Within DFT (r2SCAN), an excess fluorine atom in a-TaC (single cell, lowest-energy site, Ta neighbors at 2.20, 2.20 and 2.21 Å) (remark: a most stable site has a host atom moved to another place, and a lower one may have been missed; a learned potential made the glass) is found to have a Bader charge of F of -0.82 e, a rough partial volume of F of 3.8 Å³ and a largest displacement of a host atom (one of C) of 5.11 Å.